Calculated properties

crystal & system & theory & remark & surface reaction barrier starting from the adsorbed state [eV] \\
\hline
amorphous SiO2 film surface with an areal OH density of 4.1/nm² & reaction phenol → OPh* + H* (by O-H scission, opening one of the surface's Si-O bonds), 1.45 nm² surface unit cell & r²SCAN+rVV10 & this method missed its lab check on barriers; a lower path may exist; one patch of a glass that a learned potential made; the adsorbed and transition states count from slightly different forms of the surface; the slab has a lower form & 1.61 \\